First-principles data

Calculations on lutetium scandium indium nitride (Lu2ScInN4) (P4/mmm, No. 123) with DFT-HSE06 yield a calculated smallest direct gap of 1.105 eV. Calculations on lithium radium antimonide (Li4RaSb2) (R-3m, No. 166) ((0001) biaxial strain, ε = -1%) with HSEsol yield a calculated smallest direct gap of 1.408 eV, an energy relative to the unstrained cell of 1.274 meV/atom and a mean in-plane stress, positive in tension of -0.851 GPa. With DFT-HSE06, we obtain for calcium zinc oxide (Ca2ZnO3) (Pnma, No. 62) a calculated smallest direct gap of 4.672 eV. Calculations on sperrylite (PtAs2) with DFT-HSE06 yield a calculated smallest direct gap of 1.458 eV.